Simulation summary

Within TASK on r2SCAN+rVV10 geometries, tetragonal (P4mm) PbTiO3(001) sandwiched between RuO2-terminated SrRuO3(001) electrodes under short-circuit conditions (thickness 17 cation planes, terminated by PbO, in-plane biaxial strain -1%, SrRuO3 in the cubic perovskite structure strained to match the ferroelectric, abrupt junctions, single-domain state) (remark: not checked against measurements; sensitive to spin; carriers spilled into the film in r2SCAN+rVV10, so barriers and fields reflect a pinned band edge, not the interface) is found to have an electric field across the film thickness (negative when opposing the polarisation) of -5.2 MV/cm.

Within RPBE on r2SCAN+rVV10 geometries, a shorted capacitor of wurtzite Al0.67Sc0.33N (0001) between Pt(111) electrodes (8 cation planes thick, ordered alloy with zigzag chains of the rarer cation, at +1% biaxial strain, fcc Pt strained to fit the film, abrupt single-domain model) (remark: not checked against measurements) is found to have an electric field across the film thickness (negative when opposing the polarisation) of 1.1 MV/cm.

a short-circuited SrRuO3(001)/wurtzite Al0.67Sc0.33N(0001)/SrRuO3(001) capacitor with RuO2-terminated electrodes (8 cation planes thick, ordered alloy with zigzag chains of the rarer cation, cubic perovskite SrRuO3 strained to fit the film, single domain) was studied in RPBE on r2SCAN+rVV10 geometries (remark: not checked against measurements; the electrode is strained by up to 6.2%; an electrode reconstructed; an interface reacted; a band edge is near the Fermi level in r2SCAN+rVV10, so carriers may spill into the film), where its electric field across the film thickness (negative when opposing the polarisation) equals -7.2 MV/cm.

Within LDA on r2SCAN+rVV10 geometries, FE HfO2(111) (Pca2_1) between (111)-oriented aluminum plates with no voltage across them (6 cation layers, mismatch taken up by straining the fcc Al, abrupt interfaces, no domain walls, P = 0 taken at cubic fluorite) (remark: not checked against measurements) is found to have an electric field across the film thickness (negative when opposing the polarisation) of 1.2 MV/cm.

Within r2SCAN+rVV10, a shorted capacitor of polar (Pca21) HfO2 (001) between N-ended NbN(111) electrodes (8 cation planes thick, rock-salt NbN strained to fit the film, abrupt single-domain model, polarization counted from cubic fluorite) (remark: not checked against measurements; an electrode reconstructed) is found to have an electric field across the film thickness (negative when opposing the polarisation) of 5.9 MV/cm.

Within PBEsol on r2SCAN+rVV10 geometries, a shorted capacitor of polar (Pca21) Hf0.5Zr0.5O2 (001) between Mo(110) electrodes (8 cation planes thick, ordered alloy, bcc Mo strained to fit the film, abrupt single-domain model, polarization counted from cubic fluorite, with 1/6 O added for each outermost cation at its top interface, polarized toward the top interface) (remark: not checked against measurements) is found to have an electric field across the film thickness (negative when opposing the polarisation) of -0.6 MV/cm.

Within RPBE on r2SCAN+rVV10 geometries, the Ta/o-HfO2/Ta stack in short circuit ((001)-oriented Pca2_1 film, (110)-oriented metal) (8 cation layers in the film, Ta (bcc, Im-3m) strained to the film's in-plane lattice, sharp-interface monodomain model, P defined with respect to cubic fluorite) (remark: not checked against measurements) is found to have an electric field across the film thickness (negative when opposing the polarisation) of 2.7 MV/cm.

Within LDA on r2SCAN+rVV10 geometries, the Ru/o-Hf0.5Zr0.5O2/Ru stack in short circuit ((111)-oriented Pca2_1 film, (0001)-oriented metal) (6 cation planes thick, ordered alloy, hcp Ru strained to fit the film, abrupt single-domain model, polarization counted from cubic fluorite, with W in place of all the outermost cations and 1 O added for each outermost cation at its top interface, polarized toward the top interface) (remark: not checked against measurements; the film became distorted at an interface) is found to have an electric field across the film thickness (negative when opposing the polarisation) of -2.0 MV/cm.

Within LDA on r2SCAN+rVV10 geometries, a shorted capacitor of tetragonal (P4mm) BaTiO3 (001) between RuO2-ended SrRuO3(001) electrodes (25 cation planes thick, ending in BaO, cubic perovskite SrRuO3 strained to fit the film, abrupt single-domain model) (remark: not checked against measurements; sensitive to spin; a band edge is near the Fermi level in r2SCAN+rVV10, so carriers may spill into the film) is found to have an electric field across the film thickness (negative when opposing the polarisation) of -1.7 MV/cm.

Within PBEsol on r2SCAN+rVV10 geometries, a shorted capacitor of polar (Pca21) HfO2 (001) between Ti-ended TiN(111) electrodes (6 cation planes thick, rock-salt TiN strained to fit the film, abrupt single-domain model, polarization counted from cubic fluorite) (remark: not checked against measurements; the film is so thin that its interfaces distort its middle) is found to have an electric field across the film thickness (negative when opposing the polarisation) of 0.7 MV/cm.

a wurtzite GaN(0001) capacitor with Co(0001) electrodes under short-circuit boundary conditions (8 cation planes thick, hcp Co strained to fit the film, abrupt single-domain model) was studied in PBEsol on r2SCAN+rVV10 geometries (remark: not checked against measurements; an electrode reconstructed), where its electric field across the film thickness (negative when opposing the polarisation) equals 2.4 MV/cm.

a metal–ferroelectric–metal stack (P4mm KNbO3 (001) film, IrAl (001) electrodes with Ir termination, short-circuited) (abrupt interfaces, CsCl-type IrAl strained to match a single-domain, KO-terminated film of 17 cation planes) was studied in TASK on r2SCAN+rVV10 geometries (remark: not checked against measurements; the electrode is strained by up to 6.1%; sensitive to the k-mesh; carriers spilled into the film in r2SCAN+rVV10, so barriers and fields reflect a pinned band edge, not the interface), where its electric field across the film thickness (negative when opposing the polarisation) equals -3.0 MV/cm.